compound, space group, theory, formation enthalpy [eV/atom], measured
cubic K4SnTe4, P-43m, SevenNet-0 (machine-learned potential), -0.85, -
InAlPSb, P3m1, MACE-MPA-0 (machine-learned potential), -0.24, -
cubic Ag3NiF6, Fm-3m, PBE+U, -1.53, -
hexagonal zirconium nitride, P6_3/mmc, DFT (LDA), -2.37, ZrN (Fm-3m): formation enthalpy = -87 kcal/mol (298 K)